## hexagonal W2Ru3Ir3 (P-6m2, no. 187), Va_Ir[0] defect, periodic cell with 24 atoms
r2SCAN results
mean radial displacement of the defect's first coordination shell (positive outward): -0.023 Å
largest displacement of a host atom: 0.042 Å

## triclinic Sr3Zn8Ga3 (P-1, no. 2), Va_Ga[0] defect (5-fold site), periodic cell with 28 atoms
r2SCAN results
mean radial displacement of the defect's first coordination shell (positive outward): 0.143 Å
largest displacement of a host atom: 0.498 Å